An O atom (neighbours Ga at 1.84 Å (which has 3 O), In at 2.10 Å (6 O), In at 2.17 Å (5 O); 3.07 Å from the defect) at an O vacancy with one H 2.9 Å away (charge 0; as H on metal; the missing O was bonded to 2 In, 1 Ga and 1 Zn; the metals nearest to the vacant site are Ga at 1.6 Å, In at 2.2 Å, In at 2.3 Å, Zn at 2.4 Å and Ga at 3.2 Å) in In-Ga-Zn oxide (amorphous, 3:1:1 metal atomic ratio) was studied in HSE06 on r2SCAN geometries (remark: not checked against measurements; a learned potential made the glass; the structure isn't a minimum in HSE06; it may ionize in a larger cell; this form is never the stable one in HSE06), where its isotropic ¹⁷O hyperfine coupling equals -42.5 MHz, its principal ¹⁷O hyperfine value (smallest in size) equals -32.5 MHz, its principal ¹⁷O hyperfine value (middle in size) equals -32.8 MHz and its principal ¹⁷O hyperfine value (largest in size) equals -62.1 MHz.

Within r2SCAN molecular dynamics, one impact of a neutral 50 eV Ar atom on reconstructed variant of F-bearing amorphous SiO₂ (normal incidence, impact parameters 0.56 Å to F (1.4 Å deep) and 0.92 Å to Si (2.3 Å deep), slab at 0 K, depth measured from the topmost host atom, positive inward) (remark: one trajectory, not a mean; a learned potential made the glass) is found to have a kinetic energy of the slab (at 0.8 fs) of 0.00 eV, a kinetic energy of the slab (at 5 fs) of 0.00 eV, a kinetic energy of the slab (at 9.2 fs) of 0.04 eV, a kinetic energy of the slab (at 13.7 fs) of 2.33 eV, a kinetic energy of the slab (at 15.7 fs) of 7.67 eV and a kinetic energy of the slab (at 19.9 fs) of 24.63 eV.

Within PBEsol on HSE06 geometries, Hg on Ga's site in wurtzite GaN [P63mc] (charge 0, spin 1/2, about Cs symmetry, nucleus: Ga with 4 N at 1.94 to 1.95 Å, 3.51 Å from the atom with the most spin) (remark: the isotropic part lacks core polarization) is found to have an isotropic ⁶⁹Ga hyperfine coupling a of -13.0 MHz and an axial ⁶⁹Ga hyperfine coupling b (A∥ = a + 2b) of 0.48 MHz.

Within DLPNO-CCSD(T)/CBS//B3LYP-D4 plus ωB97M-V/SMD solvation, HF-induced Hf–N bond rupture in the oxidized hafnium nitride surface model HfF₃-NH₂ under aqueous conditions (3 additional explicit waters, etchant concentration 1 mol/L, via initial coordination of the entering group to the metal) (remark: this method missed its lab check; includes the metal's uptake of water; the metal may hold too few waters) is found to have a Gibbs energy of the reactant complex relative to the separated reactants (25 °C) of -155.0 kJ/mol, a Gibbs energy of the first transition state relative to the separated reactants (Hf-F forms and H transfer, 25 °C) of -113.3 kJ/mol, a Gibbs energy of the intermediate relative to the separated reactants (with the bond whole and a new group other than water on the metal, 25 °C) of -197.4 kJ/mol, a Gibbs energy of the second transition state relative to the separated reactants (Hf-N breaks, 25 °C) of -150.5 kJ/mol and a Gibbs energy of the product complex relative to the separated reactants (25 °C) of -205.1 kJ/mol.